Relaxed structures from a DFT study of a free-standing (0001) film of 6 cation layers cut from hexagonal (P-3m1) La2O3; indexed on a 3.9 × 3.9 × 6.1 Å cell, 2×2 cell, bare, doped with 1 Lu for La per 53 Å² cell

They can include metastable forms, forms that only their symmetry keeps from distorting, and reference structures, such as a clean host or a free molecule. Many lattices were held, and may come from another functional. Learned potentials proposed many of the starting structures, and made any amorphous part.

A film (23 La, 1 Lu and 36 O atoms), relaxed in r2SCAN+rVV10:
60
Lattice="7.8549 0 0 3.9274 6.8025 0 0 0 30.7" pbc="T T F"
O 2.017 1.138 7.009
O 3.975 4.527 7.011
O 7.916 4.528 7.011
O 5.945 1.13 7.091
La 3.966 2.271 7.64
La 7.926 2.272 7.64
La 9.874 5.647 7.64
La 5.946 5.665 7.619
O 2.018 3.395 9.11
O 4.022 6.775 9.149
O 7.867 6.777 9.15
O 5.946 3.445 9.15
La 2.018 1.114 10.629
La 5.945 1.129 10.596
La 3.995 4.538 10.628
La 7.895 4.539 10.628
O 3.983 2.262 11.262
O 7.909 2.262 11.262
O 5.945 5.665 11.329
O 9.873 5.664 11.26
O 5.946 1.129 13.01
O 2.018 1.128 13.083
O 3.984 4.531 13.078
O 7.907 4.531 13.079
La 3.998 2.255 13.706
La 7.895 2.255 13.706
La 9.874 5.679 13.708
La 5.945 5.662 13.756
O 4.052 0.032 15.184
O 7.842 0.032 15.184
O 5.945 3.32 15.185
O 2.019 3.401 15.295
La 5.946 1.13 16.649
La 2.018 1.154 16.714
La 3.964 4.512 16.738
La 7.93 4.514 16.735
O 5.947 5.662 17.231
O 4.049 2.225 17.429
O 7.844 2.227 17.427
O 9.876 5.735 17.436
O 2.018 1.151 19.062
O 3.969 4.519 19.116
O 7.927 4.521 19.111
La 5.948 5.675 19.798
O 5.947 1.13 19.908
La 3.88 2.287 19.905
La 8.012 2.291 19.901
La 9.875 5.568 19.88
O 2.017 3.425 21.05
O 4.389 6.705 21.391
O 7.507 6.704 21.388
O 5.953 3.707 21.483
La 5.952 1.203 22.586
Lu 2.02 0.895 22.718
La 4.075 4.588 22.861
La 7.825 4.587 22.862
O 3.867 2.192 23.108
O 8.033 2.191 23.12
O 9.878 5.731 23.071
O 5.949 5.809 23.691

A film (23 La, 1 Lu and 36 O atoms), relaxed in r2SCAN+rVV10:
60
Lattice="7.8549 0 0 3.9274 6.8025 0 0 0 30.4" pbc="T T F"
O 7.854 4.535 7.024
O 1.968 1.136 7.077
O 5.885 1.135 7.077
O 3.927 4.528 7.08
La 3.928 2.265 7.678
La 7.855 2.279 7.665
La 5.902 5.662 7.665
La 9.808 5.661 7.665
O 0 0 9.192
O 5.92 3.416 9.168
O 9.788 3.416 9.168
O 7.854 6.77 9.167
La 1.957 1.129 10.648
La 5.898 1.129 10.648
La 3.927 4.542 10.647
La 7.855 4.534 10.674
O 3.927 2.267 11.278
O 7.855 2.266 11.324
O 5.891 5.667 11.323
O 9.819 5.668 11.323
O 1.964 1.133 13.08
O 5.891 1.133 13.08
O 3.928 4.533 13.079
O 7.855 4.534 13.145
La 3.928 2.266 13.743
La 7.855 2.246 13.756
La 5.874 5.677 13.756
La 9.837 5.678 13.756
O 3.928 6.801 15.196
O 3.927 0.048 15.26
O 2.008 3.375 15.26
O 5.849 3.376 15.26
La 7.855 4.534 16.664
La 1.979 1.141 16.759
La 5.877 1.141 16.758
La 3.928 4.517 16.758
O 7.856 2.246 17.361
O 5.874 5.677 17.363
O 9.837 5.677 17.362
O 3.929 2.266 17.468
O 7.855 4.534 18.994
O 1.992 1.148 19.268
O 5.865 1.148 19.265
O 3.929 4.502 19.268
La 7.856 2.341 19.823
La 5.958 5.629 19.824
La 9.755 5.629 19.823
La 3.93 2.265 19.897
O 6.169 3.557 21.267
O 9.542 3.559 21.268
O 7.858 6.482 21.267
O 0 0 21.484
Lu 7.857 4.533 22.642
La 1.889 1.091 22.788
La 5.966 1.089 22.789
La 3.928 4.619 22.788
O 3.928 2.266 22.944
O 7.856 2.376 23.376
O 5.987 5.612 23.372
O 9.725 5.612 23.376

A film (23 La, 1 Lu and 36 O atoms), relaxed in r2SCAN+rVV10:
60
Lattice="7.8549 0 0 3.9274 6.8025 0 0 0 30.5" pbc="T T F"
O 5.894 1.133 7.034
O 3.936 4.525 7.033
O 7.856 4.527 7.008
O 1.971 1.129 7.073
La 3.941 2.266 7.648
La 7.853 2.272 7.642
La 5.902 5.651 7.642
La 9.819 5.66 7.633
O 5.909 3.402 9.13
O 9.81 3.426 9.148
O 7.881 6.768 9.148
O 11.768 6.784 9.16
La 1.965 1.125 10.609
La 5.899 1.119 10.629
La 3.927 4.535 10.629
La 7.866 4.532 10.642
O 3.932 2.26 11.26
O 7.86 2.261 11.282
O 5.897 5.661 11.282
O 9.824 5.662 11.315
O 1.968 1.127 13.027
O 5.896 1.126 13.071
O 3.932 4.529 13.071
O 7.862 4.529 13.105
La 7.872 2.244 13.723
La 3.921 2.254 13.719
La 5.888 5.681 13.723
La 9.835 5.668 13.738
O 0.034 0.011 15.185
O 3.897 0.039 15.215
O 1.992 3.342 15.215
O 5.875 3.382 15.253
La 5.892 1.141 16.711
La 3.941 4.519 16.711
La 7.846 4.521 16.654
La 1.977 1.133 16.755
O 9.827 5.664 17.282
O 7.872 2.242 17.371
O 3.926 2.257 17.426
O 5.885 5.682 17.371
O 7.847 4.522 19.007
O 5.886 1.135 19.159
O 3.933 4.516 19.158
O 1.986 1.138 19.363
La 3.99 2.294 19.847
La 7.829 2.335 19.824
La 5.943 5.599 19.824
La 9.785 5.64 19.762
O 5.961 3.433 21.115
O 9.605 3.653 21.296
O 7.974 6.479 21.296
O 11.675 6.73 21.448
La 1.886 1.081 22.687
Lu 7.982 4.6 22.653
La 5.922 1.066 22.782
La 3.893 4.583 22.783
O 3.887 2.235 23.024
O 7.856 2.383 23.235
O 6 5.599 23.235
O 9.706 5.595 23.492

A film (23 La, 1 Lu and 36 O atoms), relaxed in r2SCAN+rVV10:
60
Lattice="7.8549 0 0 3.9274 6.8025 0 0 0 30.5" pbc="T T F"
O 1.935 1.134 6.993
O 5.862 1.134 6.998
O 3.899 4.535 7.001
O 7.828 4.536 6.993
La 3.897 2.267 7.601
La 7.827 2.269 7.599
La 5.866 5.67 7.6
La 9.79 5.669 7.601
O 3.896 0 9.103
O 7.828 0.002 9.106
O 5.87 3.402 9.108
O 9.791 3.399 9.105
La 1.936 1.134 10.585
La 5.867 1.134 10.584
La 3.9 4.537 10.584
La 7.825 4.534 10.589
O 3.902 2.268 11.241
O 7.829 2.264 11.247
O 5.86 5.67 11.245
O 9.793 5.67 11.242
O 1.944 1.137 13.028
O 5.859 1.137 13.028
O 3.899 4.528 13.027
O 7.827 4.535 13.021
La 3.901 2.267 13.671
La 7.829 2.267 13.688
La 5.863 5.669 13.687
La 9.792 5.669 13.686
O 7.829 0 15.158
O 5.883 3.414 15.18
O 9.771 3.412 15.18
O 7.829 6.78 15.181
La 1.955 1.146 16.659
La 5.844 1.143 16.658
La 3.902 4.513 16.658
La 7.828 4.535 16.682
O 3.901 2.267 17.312
O 7.827 2.282 17.328
O 5.879 5.662 17.328
O 9.78 5.659 17.328
O 2.023 1.185 19.041
O 5.777 1.181 19.039
O 3.904 4.435 19.04
O 7.828 4.535 19.356
Lu 3.902 2.267 19.625
La 7.825 2.189 19.723
La 5.799 5.709 19.723
La 9.861 5.704 19.722
O 7.828 -0.001 20.932
O 3.901 0.368 21.126
O 2.257 3.221 21.126
O 5.548 3.214 21.125
La 7.831 4.534 22.423
La 2.047 1.196 22.589
La 5.756 1.196 22.591
La 3.902 4.408 22.59
O 7.83 2.326 22.976
O 5.918 5.638 22.974
O 9.742 5.638 22.98
O 3.901 2.267 23.507

A film (23 La, 1 Lu and 36 O atoms), relaxed in r2SCAN+rVV10:
60
Lattice="7.8549 0 0 3.9274 6.8025 0 0 0 30.5" pbc="T T F"
O 1.973 1.129 6.995
O 5.9 1.13 6.99
O 3.936 4.531 6.997
O 7.863 4.532 6.994
La 3.939 2.261 7.598
La 7.864 2.263 7.598
La 5.901 5.664 7.599
La 9.827 5.666 7.598
O 1.969 3.397 9.105
O 5.9 3.395 9.103
O 3.935 6.8 9.104
O 7.866 6.801 9.103
La 1.971 1.132 10.583
La 5.899 1.13 10.588
La 3.935 4.532 10.583
La 7.865 4.529 10.583
O 3.933 2.266 11.243
O 7.865 2.264 11.244
O 5.901 5.665 11.239
O 9.827 5.662 11.243
O 1.972 1.123 13.027
O 5.899 1.13 13.02
O 3.943 4.536 13.026
O 7.858 4.534 13.026
La 3.936 2.265 13.686
La 7.864 2.263 13.686
La 5.901 5.664 13.669
La 9.828 5.664 13.686
O 3.956 0.006 15.18
O 7.843 0.009 15.18
O 1.973 3.398 15.158
O 5.898 3.375 15.179
La 1.969 1.108 16.658
La 5.899 1.13 16.682
La 3.956 4.54 16.659
La 7.845 4.545 16.66
O 3.949 2.253 17.329
O 7.847 2.258 17.329
O 5.9 5.665 17.313
O 9.83 5.681 17.33
O 1.968 1.03 19.038
O 4.023 4.578 19.041
O 7.779 4.584 19.042
O 5.899 1.13 19.367
Lu 5.9 5.665 19.628
La 3.865 2.298 19.724
La 7.93 2.306 19.723
La 9.832 5.586 19.725
O 1.972 3.396 20.931
O 5.901 3.768 21.128
O 4.255 6.612 21.126
O 7.537 6.618 21.127
La 5.9 1.134 22.412
La 1.971 1.004 22.592
La 4.047 4.596 22.591
La 7.752 4.597 22.59
O 3.988 2.234 22.973
O 7.811 2.235 22.974
O 9.827 5.727 22.966
O 5.9 5.666 23.51

A film (23 La, 1 Lu and 36 O atoms), relaxed in r2SCAN+rVV10:
60
Lattice="7.8549 0 0 3.9274 6.8025 0 0 0 30.3" pbc="T T F"
O 5.891 1.139 7.037
O 3.934 4.523 7.015
O 7.848 4.523 7.019
O 1.963 1.129 7.103
La 5.892 5.643 7.646
La 9.82 5.66 7.641
La 3.94 2.274 7.652
La 7.843 2.273 7.653
O 5.891 3.41 9.133
O 9.821 3.444 9.153
O 7.891 6.765 9.164
O 11.745 6.763 9.162
La 1.965 1.126 10.589
La 5.891 1.12 10.645
La 3.927 4.532 10.648
La 7.855 4.533 10.649
O 3.93 2.26 11.268
O 7.853 2.261 11.267
O 5.892 5.663 11.281
O 9.819 5.66 11.339
O 1.963 1.131 12.976
O 5.891 1.124 13.108
O 3.928 4.528 13.116
O 7.856 4.53 13.12
La 3.882 2.233 13.736
La 7.9 2.233 13.735
La 5.891 5.72 13.741
La 9.822 5.662 13.719
O 0.09 0.049 15.17
O 3.825 0.06 15.179
O 1.967 3.277 15.183
O 5.892 3.389 15.312
La 5.892 1.149 16.611
La 3.945 4.517 16.606
La 7.838 4.516 16.606
Lu 1.97 1.131 16.759
O 7.97 2.194 17.245
O 9.818 5.662 17.226
O 5.891 5.795 17.239
O 3.819 2.197 17.25
O 1.967 1.129 18.97
O 5.893 1.138 19.024
O 3.937 4.524 19.014
O 7.846 4.523 19.013
La 7.882 2.249 19.666
La 3.906 2.25 19.668
La 5.892 5.689 19.662
La 9.82 5.659 19.664
O 0.032 0.003 21.133
O 3.899 0.004 21.134
O 1.964 3.37 21.126
O 5.893 3.405 21.191
La 5.892 1.143 22.641
La 3.944 4.525 22.646
La 7.841 4.524 22.646
La 1.965 1.125 22.68
O 9.82 5.665 23.207
O 3.931 2.262 23.269
O 7.855 2.262 23.27
O 5.893 5.663 23.285
